We ran r²SCAN molecular dynamics on the recoil ejection of TiO from the surface of surface obtained by adding 8.4 O atoms per nm² to the bare (100) face of TiN (kick along the outward normal to the group TiO as a whole with ligands that it shared with its neighbours, which has 1 Ti-N, 3 Ti-O and 1 O-Ti bonds to the surface and whose Ti lies 0.25 Å below the highest atom, 0.71 nm² cell at 0 K) (remark: not checked against measurements) and found that its residual outward E_trans of escaped TiO (est., E_recoil = 16.47 eV) is 0.40 eV and its residual outward E_trans of escaped TiO (est., E_recoil = 22.27 eV) is 7.05 eV.